- Ta7Te12 (space group C2/m): r²SCAN+rVV10 calculated E_gap with SO coupling 0.00 eV
- Hf5PdSb3 (space group P63/mcm): r²SCAN calculated E_gap with SO coupling 0.00 eV